* fergusonite lutetium orthotantalate (C2/c), (11-1) slab, terminated by O over Lu: DFT-r2SCAN empty surface states below conduction bottom 0.18 eV, tensile surface stress averaged over directions 2.7 N/m